Calculated properties

Crystal & Symmetry & Case & Method & Remark & Result \\
\hline
arsenopyrite-type rhodium diantimonide & - & O atom occupying a Sb lattice site (O(Sb)), Wyck. 4e, frac. coords [0.16, 0.14, 0.83] & HSE & - & transition level above valence band (0/-1) 0.00 eV; transition level below conduction band (0/-1) 0.12 eV \\
B-tantalum pentoxide & C2/c & P atom occupying an O lattice site (P(O)), crystallographic site 8f, atomic coordinates (0.11, 0.45, 0.97) & HSE & further charges may be stable & transition level above valence band (+3/-1) 3.77 eV; transition level below conduction band (+3/-1) 0.93 eV \\